Calculated properties

tetragonal Rh9CrTi2 (P4/mmm, no. 123) by r²SCAN -> bulk modulus 246 GPa